1. Ca2O8Ti3 (space group No. 12): Boltzmann equation in r²SCAN proportion of κL due to wave-like phonon tunnelling at 300 K (Boltzmann equation, r2SCAN) 25.93 %, max-to-min anisotropy ratio of the phonon thermal conductivity at 300 K from r²SCAN BTE calculations 1.20, r2SCAN phonon thermal conductivity κph in the direction of poorest heat conduction at 300 K 2.77 W/m·K, mean relative phonon linewidth at 300 K (BTE, r2SCAN) 7.12 %, BTE-calculated mean phonon thermal conductivity κph at 300 K using the r²SCAN functional 3.06 W/m·K
2. Mg2GeO4 (space group Fd-3m): Boltzmann equation in r²SCAN proportion of κL due to wave-like phonon tunnelling at 300 K (Boltzmann equation, r2SCAN) 2.00 %, max-to-min anisotropy ratio of the phonon thermal conductivity at 300 K from r²SCAN BTE calculations 1.00, worst-direction phonon thermal conductivity kph at 300 K (Boltzmann transport, r2SCAN) 34.25 W/m·K, mean relative phonon linewidth at 300 K (BTE, r2SCAN) 0.80 %, BTE-calculated mean phonon thermal conductivity κph at 300 K using the r²SCAN functional 34.25 W/m·K